First-principles data

DFT-PBEsol predicts that Mn₂CoGa (F4̄3m) (+3.6% biaxial strain in (001), no Poisson relaxation) (remark: doubtful; without LO-TO splitting) has a highest phonon wavenumber at q = 0 (without LO–TO splitting) of 257 cm^-1.
WC gives LiO (P42/mmc) (remark: doubtful) a ⟨v_F⟩ of 2.744 10⁵ m/s.
DFT-PBEsol predicts that Mg₂Co₃Ga (R3̄m) (ε_biax = +1% in the (0001) plane) has an electronic density of states near the Fermi level (within about 0.2 eV) of 0.933 states/eV per atom, a near-E_F spin polarization of -55.10 %, a largest atomic spin magnetic moment of 1.269 μ_B, an elastic strain energy of 2.305 meV per atom and a mean in-plane stress (negative in compression) of 2.498 GPa.
r2SCAN+D3(BJ)-ATM predicts that Ba₂TiNbO₆ (Fm3̄m) (at 2 GPa) has a theoretical energy gap of 0.0 eV.
mBJ gives ordered Sn₀.₂₅Si₀.₇₅O₂ (Pmmm) a theoretical E_g (direct) of 4.739 eV.
DFT-HSE06 gives SiSn (Pmma) (+1.2% biaxial strain in the (001) plane) a theoretical E_g (direct) of 0.249 eV, an elastic strain energy of 2.775 meV per atom and a mean in-plane stress (negative in compression) of 1.362 GPa.
PET-OMat-S+D3(BJ) (machine-learned potential) gives Sr2SnI6 (C2/m) (remark: without LO-TO splitting) a highest phonon wavenumber at q = 0 (without LO–TO splitting) of 144 cm^-1.
DFT-PBEsol predicts that ZrAuCd4 (P6/mmm) has a theoretical energy gap of 0.0 eV.